- InScSiGeO7 (space group C2), C2 order with 100% unlike pairs: LAK (remark: doubtful) m_h* (harmonic average over directions) 2.241 m₀
- orthorhombic silicon diselenide, +3% biaxial strain in the (100) plane: rev-vdW-DF2 m_h* (harmonic average over directions) 1.221 m₀, E(ε) − E(0) 8.139 meV per atom, avg. in-plane stress (+ = tension) 1.593 GPa
- VMn2BiO7 (space group Cm), +2% biaxial strain in the (001) plane: WC (remark: doubtful) m_h* (harmonic average over directions) 1.404 m₀
- ordered NaTa0.5Nb0.5O3 (space group Fm-3m), +2% uniaxial strain along [110]: PBEsol (remark: doubtful) m_h* (harmonic average over directions) 1.611 m₀
- molybdenum(IV) sulfide (MoS2), two-dimensional (2D) nanosheet, +0.5% uniaxial strain along a shortest lattice vector: PBE (remark: doubtful) m_h* (harmonic average over directions) 2.880 m₀
- GaB5N4P2 (space group Amm2): GFN1-xTB (tight binding) (remark: doubtful) m_h* (harmonic average over directions) 0.465 m₀
- 8H-silicon carbide, +0.8% biaxial strain in the (10-10) plane: PBEsol m_h* (harmonic average over directions) 0.655 m₀, E(ε) − E(0) 2.103 meV per atom, avg. in-plane stress (+ = tension) 4.276 GPa [experiment: unstrained SiC (α, hexagonal, P63mc): hole mass = 1 m_e]
- HfSiO4 (space group Fmmm): optB88-vdW (remark: doubtful) m_h* (harmonic average over directions) 1.794 m₀